Calculated properties

At the optB88-vdW level, Sc2Ni3Rh3B4 (scandium nickel rhodium boride) (Cmmm) shows an energy of formation of -0.55 eV per atom.